Simulation summary

At the HISS level, Rb2ZrClI3Br2 (Cm) (+2% uniaxial strain along [001]) shows a theoretical smallest direct gap of 3.381 eV, an energy relative to the unstrained cell of 0.615 meV/atom and a uniaxial stress, positive in tension of 0.225 GPa.

At the HISS level, ordered In0.75Ga0.25Te (Cmcm) shows a theoretical smallest direct gap of 0.561 eV and a hole mass (harmonic mean over directions) of 0.344 m_e.

At the GLLB-SC level, gallium aluminum arsenide (Ga2AlAs3) (I-4m2) shows a theoretical smallest direct gap of 1.602 eV.

At the DFT-LDA level, Zn3S2Te (I-4m2) (-1.5% uniaxial strain parallel to [001]) shows a theoretical smallest direct gap of 1.028 eV.